When CaN2Cl2 (C2/m, #12) (+0.8% biaxial strain in the (001) plane) is calculated with vdW-DF-cx, the energy relative to the unstrained structure is 0.355 meV per atom and the average in-plane stress (tensile positive) is 0.290 GPa.

We ran LDA on HgZn3SeTe3 (Pmm2, #25) (+1.12% shear strain between [100] and [010]) and found that its energy relative to the unstrained structure is 0.161 meV per atom and its shear stress component is 0.166 GPa.

We ran PET-MAD-S 1.6 (machine-learned potential) on Zr2MoAu (P4/mmm, #123) (+2.25% shear strain between [100] and [001]) and found that its energy relative to the unstrained structure is 1.596 meV per atom and its shear stress component is 1.128 GPa.

We ran rigid-ion Morse (force field) on SnGeSiO6 (P312, #149) (-4.5% biaxial strain in the (0001) plane, other dimensions held) and found that its energy relative to the unstrained structure is 90.86 meV per atom and its average in-plane stress (tensile positive) is -36.29 GPa.

We ran r2SCAN on Cs4RbCuO2Te (P4/mmm, #123) (+3.38% shear strain between [110] and [001]) and found that its energy relative to the unstrained structure is 0.731 meV per atom and its shear stress component is 0.189 GPa.

We ran MACE-MPA-0+D3(BJ) (machine-learned potential) on Sc3InN4 (Pm-3m, #221) (-1% uniaxial strain along [111]) and found that its energy relative to the unstrained structure is 1.335 meV per atom and its tension-positive uniaxial stress is -3.712 GPa.

We ran PET-OMAD-S (machine-learned potential) on RuPt2Al4 (R-3m, #166) (-1% uniaxial strain along [0001]) and found that its energy relative to the unstrained structure is 1.096 meV per atom and its tension-positive uniaxial stress is -2.414 GPa.

We ran MACE-MPA-0 (machine-learned potential) on CdHgSTe (R3m, #160) (-2.4% biaxial strain in the (10-10) plane) and found that its energy relative to the unstrained structure is 7.057 meV per atom and its average in-plane stress (tensile positive) is -1.466 GPa.

When AlN (aluminum nitride) (P42/mnm, #136) (+1% biaxial strain in the (110) plane) is calculated with MEAM (force field) (remark: doubtful: it relaxed to a cell whose proportions differ from the given one's by over 8%), the energy relative to the unstrained structure is 2.545 meV per atom and the average in-plane stress (tensile positive) is 3.722 GPa.

When CaSiTeO6 (P-6c2) (+4.5% uniaxial strain along [0001]) is calculated with PBEsol, the energy relative to the unstrained structure is 10.43 meV per atom and the tension-positive uniaxial stress is 6.068 GPa.

We ran PBEsol on B5N3PAs (Imm2, #44) (+4.5% biaxial strain in the (100) plane, other dimensions held) and found that its energy relative to the unstrained structure is 60.72 meV per atom and its average in-plane stress (tensile positive) is 23.72 GPa.

When zinc-blende ZnSe (F-43m) (+1.5% uniaxial strain along [110]) is calculated with PBEsol, the energy relative to the unstrained structure is 0.973 meV per atom and the tension-positive uniaxial stress is 1.157 GPa.

When zincblende magnesium selenide (-0.8% biaxial strain in the (001) plane) is calculated with PBEsol, the energy relative to the unstrained structure is 0.450 meV per atom and the average in-plane stress (tensile positive) is -0.336 GPa.

We ran PBEsol on tetragonal zircon bismuth vanadate (-0.8% biaxial strain in the (001) plane) and found that its energy relative to the unstrained structure is 1.099 meV per atom and its average in-plane stress (tensile positive) is -1.570 GPa.

When LuCuO2 (P63/mmc, #194) (-1% biaxial strain in the (10-10) plane) is calculated with MS0, the energy relative to the unstrained structure is 4.489 meV per atom and the average in-plane stress (tensile positive) is -2.660 GPa.

When CsRb2InBr4 (P2/m, #10) (+1.2% uniaxial strain along [010]) is calculated with r2SCAN, the energy relative to the unstrained structure is 0.200 meV per atom and the tension-positive uniaxial stress is 0.128 GPa.

When CaMgPH (R-3m, #166) (-1% biaxial strain in the (11-20) plane) is calculated with MACE-MPA-0 (machine-learned potential), the energy relative to the unstrained structure is 1.121 meV per atom and the average in-plane stress (tensile positive) is -0.980 GPa.

When Ag10PtAu (Fmmm) (+3% biaxial strain in the (100) plane) is calculated with SOGGA (remark: doubtful), the energy relative to the unstrained structure is 18.28 meV per atom.

We ran PBEsol on AuInS2 (R-3m, #166) (-1% uniaxial strain along [0001]) and found that its energy relative to the unstrained structure is 1.382 meV per atom and its tension-positive uniaxial stress is -1.873 GPa.

We ran PET-MAD-S 1.6+D3(BJ) (machine-learned potential) on CsRb2Ir3S6 (Cm, #8) (+1% biaxial strain in the (001) plane) and found that its energy relative to the unstrained structure is 2.253 meV per atom and its average in-plane stress (tensile positive) is 1.638 GPa.

We ran r2SCAN on ScInN2 (P3m1, #156) (-4.5% uniaxial strain along [1-100]) and found that its energy relative to the unstrained structure is 13.50 meV per atom and its tension-positive uniaxial stress is -6.022 GPa.

We ran PBEsol on RbBa2TaO5 (Immm, #71) (+1.6% biaxial strain in the (010) plane, other dimensions held) and found that its energy relative to the unstrained structure is 6.580 meV per atom and its average in-plane stress (tensile positive) is 3.623 GPa.

When AlB2-type zirconium diboride (+4.5% shear strain between [11-20] and [1-100]) is calculated with MACE-MPA-0 (machine-learned potential), the energy relative to the unstrained structure is 15.46 meV per atom and the shear stress component is 10.54 GPa.

We ran PET-OMAD-S (machine-learned potential) on c-boron phosphide (-2.4% uniaxial strain along [001]) and found that its energy relative to the unstrained structure is 5.272 meV per atom and its tension-positive uniaxial stress is -6.019 GPa.